According to rev-vdW-DF2, adsorbed CH2 on Ru(10-15) has a net Bader charge of the adsorbate of -0.45 e, a work function shift on adsorption at 1 adsorbate per 1.35 nm² of -0.12 eV and a highest-frequency harmonic mode of the adsorbate of 2957 cm⁻¹.